First-principles data

| Compound | System | Theory | Remark | Transition-state O–Si distance (reacting atoms) [Å] | Transition-state C–N distance (reacting atoms) [Å] | Transition-state Si–N distance (reacting atoms) [Å] |
|---|---|---|---|---|---|---|
| amorphous Si3N4 with 4.3 NH2 and 4.3 NH per nm² | reaction RuCpEt(CO)2 → RuC9H10O2* (in which the surface's Si-N bond parts; RuCpEt(CO)2 = dicarbonyl(cyclopentadienyl)(ethyl)ruthenium) at a full inhibitor layer of acetylacetone (enol) (bound by Hacac + NH2* → C5H7O2* + NH3; 3.4 per nm²), less one molecule per cell,, 1.16 nm² cell | r²SCAN+rVV10 | one patch of a glass that a learned potential made; the slab has a lower form | 1.73 | 1.34 | 2.39 |